DFT results

boron atom in an interstitial hole at the Σ5 (310)[001] symmetric tilt coincidence-site-lattice boundary in CsCl-structure RhAl, one solute atom per 0.84 nm²; RPBE (remark: not checked against measurements); energy of the solute at its most stable segregation site minus that at an interstitial site in bulk RhAl -4.13 eV